DFT results

According to r²SCAN, Zn2Au2O3 [R-3m] has a magnetic moment of 0.00 μB/atom.